silicon (100) surface, 2×1 dimer reconstruction, with one hydrogen atom on each dimer atom, reaction Ru(cymene)(chd) → Ru(cymene)* + chd (Ru(cymene)(chd) = (1,3-cyclohexadiene)(p-cymene)ruthenium), 1.18 nm² surface unit cell by HSE06-D3(BJ)//r2SCAN+rVV10 (remark: r2SCAN+rVV10 missed its lab check on barriers; a lower path may exist; crowded by its periodic images) → activation barrier from the adsorbed state 1.61 eV, apparent barrier (transition state vs. separated reactants) 0.68 eV